a test of r2SCAN+U's magnetic order (no splitting calculated) predicts that ZnCoO(PO4) (C2/c) has a HSE06 mean altermagnetic band splitting of 0.000 eV. a study of an altermagnet's splitting in HSE06 (with r2SCAN's k-mesh correction) gives KMn2SbTe (I4mm) a HSE06 mean altermagnetic band splitting of 0.248 eV. a study of an altermagnet's splitting in HSE06 (with r2SCAN+U+rVV10's k-mesh correction) gives Cl3KMn (Imma) (remark: from a coarse k-mesh) a HSE06 mean altermagnetic band splitting of 0.013 eV. a study of an altermagnet's splitting in HSE06 (with r2SCAN+U's k-mesh correction) gives FeHoO3 (Pnma) (remark: from a coarse k-mesh) a HSE06 mean altermagnetic band splitting of 0.019 eV. a study of an altermagnet's splitting in HSE06 (with r2SCAN's k-mesh correction) gives CuF4Li (I41md) a HSE06 mean altermagnetic band splitting of 0.038 eV. a test of r2SCAN+U+rVV10's magnetic order (no splitting calculated) predicts that Cl6LiTi2 (C2) has a HSE06 mean altermagnetic band splitting of 0.000 eV. a study of an altermagnet's splitting in HSE06 (with r2SCAN's k-mesh correction) predicts that ErO6RuSr2 double perovskite (remark: from a coarse k-mesh) has a HSE06 mean altermagnetic band splitting of 0.017 eV. a study of an altermagnet's splitting in HSE06 (with r2SCAN+U's k-mesh correction) predicts that Co2O4Si (I-42d) has a HSE06 mean altermagnetic band splitting of 0.027 eV. HSE gives MnO (P-6m2) a HSE06 mean altermagnetic band splitting of 0.000 eV. a study of an altermagnet's splitting in HSE06 (with r2SCAN's k-mesh correction) gives CoCrO5P (C2/c) (remark: from a coarse k-mesh) a HSE06 mean altermagnetic band splitting of 0.100 eV. a study of an altermagnet's splitting in HSE06 (with r2SCAN's k-mesh correction) gives Cu2O5S (Fddd) (remark: from a coarse k-mesh) a HSE06 mean altermagnetic band splitting of 0.082 eV. a test of r2SCAN+rVV10's magnetic order (no splitting calculated) gives CuFeI4 (I-4) a HSE06 mean altermagnetic band splitting of 0.000 eV. a study of an altermagnet's splitting in HSE06 (with r2SCAN+rVV10's k-mesh correction) predicts that Co2Cs2MgSe4 (P42/nnm) (remark: from a coarse k-mesh) has a HSE06 mean altermagnetic band splitting of 0.096 eV. a test of r2SCAN+rVV10's magnetic order (no splitting calculated) predicts that MnNb2S4 (Pnnm) has a HSE06 mean altermagnetic band splitting of 0.000 eV. a study of an altermagnet's splitting in HSE06 (with r2SCAN+U's k-mesh correction) predicts that AsFeNiO5 (C2/c) (remark: from a coarse k-mesh) has a HSE06 mean altermagnetic band splitting of 0.098 eV. a study of an altermagnet's splitting in HSE06 (with r2SCAN+rVV10's k-mesh correction) gives Mn2RbScTe4 (Cmme) a HSE06 mean altermagnetic band splitting of 0.109 eV. a test of r2SCAN's magnetic order (no splitting calculated) gives FO4PV2 (I41/amd) a HSE06 mean altermagnetic band splitting of 0.000 eV. a study of an altermagnet's splitting in HSE06 (with r2SCAN+rVV10's k-mesh correction) predicts that Fe2RhCl6 (Pnnm) has a HSE06 mean altermagnetic band splitting of 0.032 eV. a study of an altermagnet's splitting in HSE06 (with r2SCAN+U's k-mesh correction) predicts that CoGeH2O4 (Fdd2) (remark: from a coarse k-mesh) has a HSE06 mean altermagnetic band splitting of 0.059 eV. a study of an altermagnet's splitting in HSE06 (with r2SCAN+U's k-mesh correction) predicts that F6LiMnV (P42nm) has a HSE06 mean altermagnetic band splitting of 0.029 eV. a study of an altermagnet's splitting in HSE06 (with r2SCAN's k-mesh correction) predicts that Co2Al2Se2S3 (C2) has a HSE06 mean altermagnetic band splitting of 0.144 eV. a test of r2SCAN+U's magnetic order (no splitting calculated) gives Mn2OF2 (P-1) a HSE06 mean altermagnetic band splitting of 0.000 eV. a test of r2SCAN+U's magnetic order (no splitting calculated) predicts that Mo2O5 (C2/c) has a HSE06 mean altermagnetic band splitting of 0.000 eV. a test of r2SCAN's magnetic order (no splitting calculated) gives Ca2O6PtRh (P21/m) a HSE06 mean altermagnetic band splitting of 0.000 eV. a study of an altermagnet's splitting in HSE06 (with r2SCAN's k-mesh correction) predicts that Ba2Cu2La2O10SiZn (Aea2) (remark: from a coarse k-mesh) has a HSE06 mean altermagnetic band splitting of 0.100 eV. a test of r2SCAN+rVV10's magnetic order (no splitting calculated) predicts that MnPS3 (C2/m) has a HSE06 mean altermagnetic band splitting of 0.000 eV. a test of r2SCAN's magnetic order (no splitting calculated) predicts that CaMn2Sb2 (I41md) has a HSE06 mean altermagnetic band splitting of 0.000 eV. a study of an altermagnet's splitting in HSE06 (with r2SCAN's k-mesh correction) gives CuMnSI (I212121) (remark: from a coarse k-mesh) a HSE06 mean altermagnetic band splitting of 0.072 eV. a test of r2SCAN's magnetic order (no splitting calculated) predicts that Mo2O7Y2 (Fd-3m) has a HSE06 mean altermagnetic band splitting of 0.000 eV. a study of an altermagnet's splitting in HSE06 (with r2SCAN's k-mesh correction) gives Mn2Se4Sn (Cmmm) a HSE06 mean altermagnetic band splitting of 0.075 eV. a test of r2SCAN+U's magnetic order (no splitting calculated) predicts that CoSO4·H2O (C2/c) has a HSE06 mean altermagnetic band splitting of 0.000 eV. a test of r2SCAN+U's magnetic order (no splitting calculated) gives CoMnO3 (R3c) a HSE06 mean altermagnetic band splitting of 0.000 eV.